Calculated properties

crystal; symmetry; case; theory; remark; result; measured
CdCl2 (cadmium chloride); #166; -; r²SCAN+D3(BJ)-ATM; -; electron effective mass 0.39 m_e; -
AlGa4InN6; #156; -3% uniaxial strain along [0001]; PBE0@PBE; -; calculated smallest direct gap 3.135 eV; -
AlInNSb; #156; +4.5% shear strain between [11-20] and [1-100]; r2SCAN; doubtful; mean Fermi velocity 4.788 10⁵ m/s; -
GaYN2; #156; on the lattice of InGaN2; PBE; -; calculated smallest direct gap 1.750 eV; -
wurtzite GaN; P63mc; -0.5% biaxial strain in the (0001) plane; r2SCAN; -; "energy relative to the unstrained cell 0.881 meV/atom; mean in-plane stress, positive in tension -2.350 GPa"; -
Ga4ScYN6; #8; -; r2SCAN; -; calculated smallest direct gap 3.140 eV; -
AlSc2N3; #71; -; r2SCAN; -; electron effective mass 0.34 m_e; -
NiCoFe2; #225; at 12 GPa; PBEsol; -; volume 10.6 Å³/atom; -
Sb2SeTe2; -; sheet, +1.5% uniaxial strain along a shortest lattice vector; r2SCAN; -; "mean distance to the nearest neighbour 2.948 Å; height between the outermost atoms 7.213 Å; shortest distance from Sb to its first shell of neighbours 2.797 Å; longest distance from Sb to its first shell of neighbours 3.186 Å; transverse strain in the plane -0.467 %"; -
TlAgSr2O4; #123; -; AM05; -; calculated band gap 0.00 eV; -
NaAg2PS4; I-42m; -; LDA; -; "lattice constant a 5.970 Å; lattice constant c 9.390 Å; density 3.948 g/cm³; mean distance to the nearest neighbour 2.244 Å"; -
LaAlO3 (lanthanum aluminate); #140; -; PBE0@PBE; -; calculated band gap 5.94 eV; LaAlO3 (perovskite, R-3c): band gap 5.6 eV